Simulation summary

## δ-AuSn (P63/mmc), As substituting for Au, 1 in 16
HISS results
D(E) averaged from about 0.4 eV below to about 0.4 eV above EF: 0.311 states/eV per atom

## MgAgZn2 (I4/mmm), Ga substituting for Zn, 1 in 16
PET-MAD-S 1.6 (machine-learned potential) results
substitution energy: 0.12 eV

## Ti₃Zn₂Ga (P4/mmm, no. 123)
GGA-PBEsol results
D(E) averaged from about 0.2 eV below to about 0.2 eV above EF: 0.956 states/eV per atom

## 4H-Ge (P63/mmc), Pd substituting for Ge (site 2 of 2), 1 in 32
GGA-PBEsol results
remark: doubtful
substitution energy: 0.42 eV

## Pd₂Te₂SeS (P3m1, no. 156), nanosheet, 2 monolayers
r2SCAN+D3(BJ) results
D(E) averaged from about 0.2 eV below to about 0.2 eV above EF: 0.410 states/eV per atom

## Mg₃MoO₆ (R3, no. 146), neutral Mg monovacancy (V_Mg) (site 3 of 3), simulation box of 70 atoms
DD-RSH-CAM results
calculated largest eigenvalue gap in the neighborhood of the Fermi level: 2.565 eV
calculated occupied-unoccupied gap: 1.653 eV
net spin magnetisation per cell: 2 μ_B
largest single-site spin moment (m_max): 0.631 μ_B

## NbMoPt₁₄ (P4/mmm, no. 123), neutral Pt monovacancy (V_Pt) (site 4 of 5), simulation box of 32 atoms
GGA-PBEsol results
D(E) averaged from about 0.4 eV below to about 0.4 eV above EF: 0.887 states/eV per atom

## IrRhPd (P3̄m1, no. 164)
DFT-LDA results
D(E) averaged from about 0.2 eV below to about 0.2 eV above EF: 1.296 states/eV per atom

## (010)-oriented YScO₄ surface (Cm, no. 8), thickness t = 3.5 Å
r2SCAN meta-GGA results
E_surf: 1.25 J/m2

## (112̄0)-oriented NiRhF₆ surface (P312, no. 149), thickness t = 9.5 Å
HSE06 hybrid DFT results
remark: doubtful
calculated bandgap: 0.50 eV

## CdHg2Zn2Se5 (Cm), Mn substituting for Zn (site 1 of 2), 1 in 6
PBE0-1/3 results
calculated largest eigenvalue gap in the neighborhood of the Fermi level: 2.015 eV
calculated occupied-unoccupied gap: 2.015 eV
net spin magnetisation per cell: 5 μ_B
largest single-site spin moment (m_max): 4.606 μ_B

## LaGa₃ (P6₃/mmc, no. 194), Si incorporated on the Ga sublattice (Si_Ga), 1 of 18 replaced
AM05 results
D(E) averaged from about 0.4 eV below to about 0.4 eV above EF: 0.299 states/eV per atom

## (010)-oriented Pd₈AgZn₂ surface (Immm, no. 71), thickness t = 10.3 Å
HSEsol results
D(E) averaged from about 0.2 eV below to about 0.2 eV above EF: 0.583 states/eV per atom

## InGa₂AlP₄ (I4̄, no. 82), Sn incorporated on the Al sublattice (Sn_Al), 1 of 5 replaced
optPBE-vdW results
remark: doubtful: it includes the strain energy of another functional's geometry
substitution energy: 2.39 eV

## CrPd₃Au₂ (P2/m, no. 10), Ag incorporated on the Pd sublattice (Ag_Pd) (next to 6 Au, 2 Cr and 4 Pd), 1 of 12 replaced
GGA-PBEsol results
unit-cell parameter a: 3.955 Å
lattice parameter b: 3.873 Å
lattice parameter c: 6.294 Å
⟨d⟩ from the doped site to its 12 NNs: 2.812 Å
volume change per atom: 0.691 %

## URuGa (P-62m)
DFT-LDA results
net magnetic moment μ: 0.42 μ_B/atom

## Li2UN2 (P-3m1), neutral Li-on-U antisite, 30-atom cell
GGA-PBEsol results
mean outward displacement of first-shell atoms from the defect site: 0.150 Å
largest displacement of a host atom: 0.240 Å

## Fe3Al (Fm-3m)
PBEsol+DMFT results
maximum PM-phase persistent d-shell moment: 2.296 μ_B
maximum short-time (τ = 0) d-shell moment: 2.597 μ_B

## (112̄0)-oriented CsBiSTe surface (R3m, no. 160), thickness t = 8.7 Å
DFT-LDA results
conduction band minimum below the vacuum level: 2.56 eV

## Hf2Zn2Ga (Cmmm), (110) surface, 4.0 Å film
GGA-PBEsol results
work function Φ: 4.11 eV

## Zr₂V₃W (R3̄m, no. 166), Nb incorporated on the Zr sublattice (Nb_Zr), 25% Nb substitution
HSE12s results
D(E) averaged from about 0.4 eV below to about 0.4 eV above EF: 1.117 states/eV per atom

## Nb₄CuSi (P4/mcc, no. 124), Au incorporated on the Cu sublattice (Au_Cu), 1 of 4 replaced
DFT-LDA results
remark: doubtful: it includes the strain energy of another functional's geometry
substitution energy: 0.05 eV

## CaIn₅O₈ (F4̄3m, no. 216)
r2SCAN meta-GGA results
unit-cell parameter a: 9.276 Å

## NbSi (P2₁3, no. 198), neutral Si monovacancy (V_Si), Si-rich limit, 32-atom supercell
r2SCAN meta-GGA results
defect formation enthalpy ΔHf: 2.93 eV

## Sn₂SiSeS₃ (Cm, no. 8)
PBE0 results
remark: doubtful: it includes the strain energy of another functional's geometry
mixing enthalpy with respect to Cm Sn₂SiSe₄ and Cm Sn₂SiS₄: -12.82 meV per atom

## FeCu₄Se₃S (Cm, no. 8)
r2SCAN meta-GGA results
formation energy: -0.31 eV atom⁻¹

## RbKAuSb (P21/m), Ca substituting for Rb, 1 in 8
DFT-LDA results
remark: doubtful: it includes the strain energy of another functional's geometry
substitution energy: 0.24 eV

## SrZn₄Si₃ (P4/mmm, no. 123), Zr incorporated on the Sr sublattice (Zr_Sr), 1 of 4 replaced
HISS results
D(E) averaged from about 0.4 eV below to about 0.4 eV above EF: 0.188 states/eV per atom

## TiP₂O₆F₂ (P3̄, no. 147), nanosheet, 2 monolayers
vdW-DF3-opt2 results
cleavage energy: 0.21 J/m2

## SrMgCu₂Ga₂ (P3̄m1, no. 164)
HSE06 hybrid DFT results
calculated bandgap: 0.00 eV

## Sn3Si3N8 (Cc)
r2SCAN meta-GGA results
remark: doubtful: two programs disagree under PBEsol
formation energy: -0.45 eV atom⁻¹

## V2Sn (I4/mmm), (101) surface, 15.2 Å film
HSE12 results
D(E) averaged from about 0.2 eV below to about 0.2 eV above EF: 0.469 states/eV per atom